| formula | functional | dopant drive-in [nm] | R$_s$ [Ω/sq] | abruptness at the junction [nm/decade] | active dopant concentration at the surface [10¹⁹ cm⁻³] |
|---|---|---|---|---|---|
| layer of silicon 40 nm thick, doped with 6×10²⁰ cm⁻³ arsenic on a substrate with 1×10¹⁸ cm⁻³ boron and held at 1250 °C for 0.0015 s with the interstitial concentration scaled by a factor of 4 | VASP (r²SCAN) with the Fermi model | 5.24 | 141 | 0.756 | 23.4 |